Simulation summary

tetragonal Li3Cd28VSe32 [#111], ion: Ag, by: interstitial, directions: 1 by a learned potential (on structures that it relaxed and DFT didn't) -> migration barrier for interstitial Ag along the easiest path, by a learned potential 0.39 eV